DFT results

## SrTe2 (Pnma)
r²SCAN+rVV10 results
K_0: 40 GPa